First-principles data

crystal; symmetry; system; functional; result
B₂PbZr₂; No. 187; -; r2SCAN; heat of formation -0.77 eV per atom
AuO₄Pd₂Rb; No. 139; NM calculation; r2SCAN; mean atomic volume 15.0 Å^3/atom